DFT results

| Formula | Space group | Method | Mean distance from the Mn site to its 4 nearest neighbours [Å] |
|---|---|---|---|
| MnBr2 | C2/m, no. 12 | rev-vdW-DF2 | 2.673 |